Within rev-vdW-DF2, the reaction AlHCl2* → AlCl2* + H* on Al-terminated Ni2Al3(10-11) is found to have a r(Al···H) of the scissile bond in the transition structure of 3.33 Å, a magnitude of the TS imaginary frequency with the slab atoms held fixed of 36 cm⁻¹, a net Bader charge of the adsorbate at the transition state of -1.48 e and a ZPE correction to the forward barrier of -0.02 eV.
the reaction AlH(dmap)* → Al(dmap)* + H* on Al-terminated NiAl(100) (dmap: 1-dimethylamino-2-propoxide) was studied in rev-vdW-DF2, where its r(Al···H) of the scissile bond in the transition structure equals 3.16 Å, its magnitude of the TS imaginary frequency with the slab atoms held fixed equals 450 cm⁻¹ and its ZPE correction to the forward barrier equals -0.07 eV.
Within rev-vdW-DF2, the reaction AlH3(N(CH3)3)* → AlH2(N(CH3)3)* + H* on Al/Rh-terminated RhAl(110) precovered with 3.0 PF3 per nm² (cell cross-section 1.01 nm^2) is found to have a r(Al···H) of the scissile bond in the transition structure of 2.49 Å, a magnitude of the TS imaginary frequency with the slab atoms held fixed of 306 cm⁻¹, a net Bader charge of the adsorbate at the transition state of 0.60 e and a ZPE correction to the forward barrier of -0.05 eV.
the reaction AlH(Cp)* → Al(Cp)* + H* on Al/Cu-terminated η2-CuAl(001) (axes b < c < a) was studied in rev-vdW-DF2, where its r(Al···H) of the scissile bond in the transition structure equals 2.81 Å, its magnitude of the TS imaginary frequency with the slab atoms held fixed equals 47 cm⁻¹, its net Bader charge of the adsorbate at the transition state equals -0.12 e and its ZPE correction to the forward barrier equals -0.01 eV.